First-principles data

At the DFT-r2SCAN level, CaIn2SiO6 (Cc) shows a mean electron effective mass of 0.37 electron masses.

At the TASK level, Lu2ZnPtO6 (C2/m) (remark: doubtful) shows a mean electron effective mass of 1.96 electron masses.

At the r2SCAN+rVV10 level, ZrSnS4 (Imm2) shows a mean electron effective mass of 0.86 electron masses.

According to AK13, MgCd<sub>3</sub>Zn<sub>2</sub>Se<sub>6</sub> (Cm) ((001) plane strained biaxially by -1.5%, remaining dimensions unchanged) has a mean electron effective mass of 0.23 electron masses.

According to mBEEF, Sn<sub>3</sub>S<sub>2</sub>Se<sub>4</sub> (P3m1) has a mean electron effective mass of 0.42 electron masses.

At the DFT-PBEsol level, KBa<sub>2</sub>O<sub>6</sub>I (R-3) (under uniaxial strain of -0.8% in the [11-20] direction) shows a mean electron effective mass of 0.62 electron masses.

According to r2SCAN+D3(BJ), C<sub>9</sub>H<sub>5</sub>N (P-1) (remark: doubtful) has a mean electron effective mass of 2.09 electron masses.

At the DFT-PBEsol level, K2HgSiSe4 (I-42m) (on the lattice of K2HgGeSe4) (remark: doubtful) shows a mean electron effective mass of 0.28 electron masses.

According to HSE06+D3(BJ), alpha-Bi<sub>2</sub>SeO<sub>5</sub> (Aem2) (strained +1.8% in shear between [001] and [100]) (remark: doubtful) has a mean electron effective mass of 0.65 electron masses.

At the DFT-r2SCAN level, MgB<sub>2</sub>SiN<sub>4</sub> (I-42m) shows a mean electron effective mass of 0.42 electron masses.

According to r2SCAN+rVV10, GaB<sub>2</sub>N<sub>2</sub>P (Fmm2) has a mean electron effective mass of 0.36 electron masses.

At the rSCAN level, ordered Ge<sub>3</sub>Sn<sub>0.5</sub>Si<sub>1.5</sub>C<sub>3</sub> (Pm) ((001) plane strained biaxially by +2%, remaining dimensions unchanged) shows a mean electron effective mass of 0.28 electron masses.

According to DFT-PBEsol, CdHfF6 (P-3) has a mean electron effective mass of 0.76 electron masses.

At the rVV10 level, C<sub>8</sub>H<sub>9</sub>NOTe (P-1) (P = 1.5 GPa) shows a mean electron effective mass of 2.39 electron masses.

At the HSEsol level, PbHgSSe (P3m1) shows a mean electron effective mass of 0.20 electron masses.

According to TASK, Hf<sub>2</sub>Sn<sub>3</sub>S<sub>4</sub>Se<sub>6</sub> (P3m1) (under biaxial strain of +1.5% in the (0001) plane) has a mean electron effective mass of 0.61 electron masses.

At the rev-vdW-DF2 level, ytterbium oxide chloride (R-3m) shows a mean electron effective mass of 1.32 electron masses.

At the DFT-PBEsol level, Cs<sub>4</sub>CrSe<sub>4</sub> (I-42m) (remark: doubtful) shows a mean electron effective mass of 2.00 electron masses.

At the rSCAN level, TiSi<sub>2</sub>O<sub>6</sub> (C2) (strained +1.8% in shear between [001] and [010]) (remark: doubtful) shows a mean electron effective mass of 6.59 electron masses.

According to DFT-PBEsol, Cs2NaCoC6N6 (Fm-3m) (+2.4% biaxial strain in the (001) plane) (remark: doubtful) has a mean electron effective mass of 6.15 electron masses.

At the TASK level, ordered KTa<sub>0.5</sub>Nb<sub>0.5</sub>O<sub>3</sub> (Cm) (under uniaxial strain of +2% in the [001] direction) (remark: doubtful) shows a mean electron effective mass of 0.64 electron masses.

At the DFT-PBEsol level, ordered Cd<sub>0.875</sub>Mg<sub>0.125</sub>Se<sub>0.125</sub>Te<sub>0.875</sub> (R3m) shows a mean electron effective mass of 0.07 electron masses.

According to WC, SrBiCuS<sub>2</sub>Se (Cmcm) (at the lattice parameters of SrYCuS<sub>2</sub>Se) has a mean electron effective mass of 0.30 electron masses.

According to DFT-r2SCAN, K<sub>3</sub>AgH<sub>4</sub> (Imm2) has a mean electron effective mass of 0.70 electron masses.

According to rVV10, C<sub>3</sub>H<sub>9</sub>ClSn (P2<sub>1</sub>/m) (P = 1 GPa) has a mean electron effective mass of 0.62 electron masses.

According to DFT-r2SCAN, C<sub>5</sub>H<sub>5</sub>BrClN (Pca2<sub>1</sub>) has a mean electron effective mass of 3.52 electron masses.

According to PBEsol+D3(BJ), C<sub>11</sub>H<sub>24</sub>Cl<sub>6</sub>In<sub>2</sub>Te<sub>2</sub> (P-1) has a mean electron effective mass of 1.70 electron masses.

According to DFT-r2SCAN, Au<sub>2</sub>CdGeS<sub>4</sub> (Pmn2<sub>1</sub>) has a mean electron effective mass of 0.49 electron masses.

According to DFT-PBEsol, Ca<sub>4</sub>PS<sub>2</sub>Cl (I4/mmm) (remark: doubtful) has a mean electron effective mass of 0.41 electron masses.

According to HSE06+D3, Hf<sub>2</sub>Sn<sub>3</sub>S<sub>6</sub>Se<sub>4</sub> (P3m1) (P = 2 GPa) has a mean electron effective mass of 0.50 electron masses.

According to TASK, Cs2AlGaS4 (C2) has a mean electron effective mass of 1.80 electron masses.

According to DFT (LDA), ZrP<sub>2</sub>O<sub>6</sub>H<sub>2</sub> (P-3m1) (under biaxial strain of +0.8% in the (0001) plane) has a mean electron effective mass of 0.93 electron masses.